- C<sub>14</sub>H<sub>20</sub>N<sub>2</sub>O [P-1]: r²SCAN+rVV10 shear modulus 5.8 GPa, Young's modulus 15.2 GPa, Poisson ratio 0.30, density 1.37 g/cm³, hydrostatic bulk modulus 12.0 GPa, universal anisotropy index 1.9
- AgSnF<sub>6</sub> [P-1]: GW (G0W0@r²SCAN) calculated least direct gap 3.90 eV, quasiparticle weight at valence top 0.73, quasiparticle weight at conduction bottom 0.71
- LuSCl [Pmmn]: DFT-HSE06 calculated least direct gap 3.86 eV, calculated band gap with spin-orbit coupling 3.82 eV
- La<sub>2</sub>Ni<sub>3</sub>PdGa<sub>4</sub> [P-4m2]: DFT-r2SCAN unscreened plasma energy of free electrons 4.09 eV, least unscreened plasma energy over polarisations 2.77 eV, lowest plasmon 13.10 eV, plasmonic quality −ε1/ε2 at 633 nm 0.39, sunlight absorbed by an opaque piece 37 %, daylight through a 10 nm film 31 %
- MgPtZn<sub>11</sub> [C2/m]: DFT-r2SCAN mean Bader basin volume (Mg) 7.0 Å³, mean Bader basin volume (Pt) 22.4 Å³, mean Bader basin volume (Zn) 15.1 Å³
- CuPd<sub>2</sub>O<sub>5</sub> [C2/c]: DFT-r2SCAN bulk modulus 188 GPa
- NaPb<sub>2</sub>PuBr<sub>8</sub> [P-1]: r²SCAN+U field gradient Vzz (Na) -0.181 ×10²¹ V/m², field gradient's asymmetry (Na) 0.55, quadrupole coupling size (Na) 0.454 MHz, highest NQR line (Na) 0.238 MHz, field gradient Vzz (Pb) -6.58 ×10²¹ V/m², field gradient's asymmetry (Pb) 0.84
- LaMgPd<sub>2</sub>Si<sub>2</sub> [P-3m1]: DFT-r2SCAN electrons per atom (filled shells, La 5d) 2.2, band centre from the Fermi level (filled shells, La 5d) -2.19 eV, electrons per atom (filled shells, La 4f) 0.1, band centre from the Fermi level (filled shells, La 4f) -1.67 eV, electrons per atom (filled shells, Pd 4d) 9.3, band centre from the Fermi level (filled shells, Pd 4d) -3.81 eV